Q: What does r²SCAN molecular dynamics give for the recoil ejection of HfBr from the surface of hydroxylated monoclinic HfO2(001), with 7.6 bridging OH per nm², then modified (OH replaced by Br: 3.8 per nm²) (outward kick normal to the surface on all of HfBr including shared ligands, 5 Hf-O and 1 Br-Hf bonds to the surface, Hf 2.60 Å below the highest atom, A = 1.06 nm², T = 0 K) (remark: not checked against measurements)?
A: The estimated residual outward kinetic energy of HfBrO(OH) after escape, for a recoil energy of 12.56 eV is 0.19 eV, the estimated residual outward kinetic energy of HfBrO(OH) after escape, for a recoil energy of 17.96 eV is 5.80 eV and the estimated residual outward kinetic energy of HfBrO(OH) after escape, for a recoil energy of 29.93 eV is 17.09 eV.